Calculated properties

Compound	Symmetry	Case	Functional	Remark	Electron affinity [eV]
SnGeBi4Te8	P2/m, #10	2D form, 2L	r2SCAN+rVV10	-	4.3
SrAuAs	P-6m2, #187	(11-20) surface, t_film = 8.9 Å	r²SCAN	-	3.3
Ba4PoI4	C2/m, #12	(110) surface, t_film = 9.2 Å	r²SCAN	-	2.4
Cs2TeCl4I2	I4/mmm, #139	(101) surface, t_film = 12.5 Å	HSE	-	3.5
Cs2MoOCl5	I4mm, #107	(100) surface, t_film = 3.6 Å	HSE	-	3.7
NaLiZnO2	C2/m, #12	(100) surface, t_film = 21.1 Å	HSE	-	1.6
Rb5AgAs2	R-3m, #166	(11-20) surface, t_film = 8.9 Å	r²SCAN	-	2.3
Ca2MnI6	R-3, #148	2D form, layer count 1	optB88-vdW	-	4.2
K2Pd3Te4	Fmmm, #69	(001) surface, t_film = 20.2 Å	r2SCAN+SOC	-	3.1
SrGeTeO6	P312, #149	(11-20) surface, t_film = 7.6 Å	DFT-LDA	-	5.3
HfZrS3Se	C2/m, #12	2D form, 3L	MGGAC	doubtful	5.4
Al2GaB3N6	P31m	(10-10) surface, 4.3 Å film	HSE06@PBE	-	2.6
In4PAs3	Pmn21, #31	(100) surface, t_film = 6.4 Å	HISS	-	4.4
AlGeP	P3m1, #156	(11-20) surface, t_film = 3.9 Å	HSE	-	4.0
LaCu2F6	C2/m, #12	(110) surface, t_film = 7.4 Å	GGA-PBEsol	-	5.3
CdGaSbSe	R3m	(11-20) surface, 15.1 Å film	HSE	-	3.9